1. SrBiO3 (space group P21/c), (11-2) surface: DFT (r2SCAN) (remark: perhaps lowered by a distortion) specific surface energy 0.7 J/m2
2. jacobsite (Fe₂MnO₄), (310) surface: r2SCAN+U specific surface energy 1.4 J/m2